DFT results

Calculations on Pt incorporated on the Si sublattice in β-Si3N4 (charge -3, spin 1/2, about C1 symmetry, nucleus: N with 3 Si at 1.72 to 1.77 Å, 4.77 Å from the atom with the most spin) with r2SCAN on HSE06 geometries (remark: in a test radical the isotropic part was over 25% off the all-electron value) yield a ¹⁴N Fermi contact hyperfine constant of 5.73 MHz and a ¹⁴N anisotropic hyperfine constant b (A∥ = a + 2b) of 0.77 MHz.